Formula  System  Functional  Remark  Segregation energy relative to a substitutional site in bulk Mo (negative = favorable segregation) [eV]
Sc at the Σ11 symmetric tilt grain boundary of bcc Mo with boundary plane (332) and tilt axis [1-10]  substituting for Mo 3.8 Å from the boundary plane, one solute atom per 0.93 nm²  r2SCAN  this method missed its lab check  0.05